Computed values

The S_Si–Te_Si complex in c-Si (defect charge +2, point group C3v) was studied in RPBE at r2SCAN's lattice, where its mean distance from S to 3 Si neighbours (for the defect's S, 64-site cell, one k-point) equals 2.295 Å.
The complex formed by a substitutional S impurity at the C site and a substitutional vanadium impurity at the Si site in 4H-SiC (P6₃mc) (4H structure, net charge +3, C3v-symmetric geometry) was studied in DFT (r2SCAN), where its mean distance from S to 3 Si neighbours (for the defect's S) equals 2.194 Å and its net spin moment equals 0 μB.